First-principles data

- Ga3 N2 Sb1 (space group Cm): PBEsol highest zone-centre vibration of the computed cell 742.9 cm⁻¹
- Mg4 S1 Se4 Sn1 (space group R3m): HSE06 formation energy -1.19 eV/atom
- Al1 Cu2 Ga1 S3 Se1 (space group P1): r2SCAN formation energy -0.81 eV/atom
- GeC (germanium carbide) (space group P42/mnm): r2SCAN volume 12.5 Å³/atom
- As2 O8 Sr1 Zr1 (space group C2/m), pressure: 4 GPa: PET-OMAD-S+D3(BJ) (machine-learned potential) volume 13.4 Å³/atom
- CdCN2 (space group R-3m), +0.75% uniaxial strain along [11-20]: HSE06 calculated band gap 3.62 eV
- rock-salt ZnO (space group Fm-3m), +0.75% biaxial strain in the (110) plane: DD-RSH-CAM calculated band gap 3.61 eV [experiment: unstrained ZnO (adamantine, P63mc): band gap 3.3 eV (300 K)]
- intermetallic TiNbNi8Ga2 (space group P-1): HSE06 (remark: doubtful: the average over energy may be far from the value at the Fermi level itself, and can even change the other way) density of states within about 0.4 eV of the Fermi level 0.423 states/eV per atom
- SrYO4 (space group Cm): MACE-MPA-0 (machine-learned potential) shear modulus (Hill average) 29.67 GPa, Young's modulus (Hill average) 79.21 GPa, Poisson's ratio (Hill average) 0.335, longitudinal speed of sound in a polycrystal 5.246 km/s, transverse speed of sound in a polycrystal 2.614 km/s, elastic Debye temperature 351.5 K
- TiSe (titanium monoselenide) (space group P63/mmc): LDA density of states within about 0.2 eV of the Fermi level 0.593 states/eV per atom, mean Fermi velocity 2.459 10⁵ m/s
- O1 Sr1 Te1 Zn1 (space group P63mc): AM05 lowest optical phonon at the zone centre (negative if imaginary) 36.60 cm⁻¹, mean electronic relative permittivity 6.154, long-wavelength refractive index (mean over directions) 2.481, birefringence (extraordinary less ordinary index) -0.384
- Ta3Cu2 (space group I4/mmm): HISS volume 15.6 Å³/atom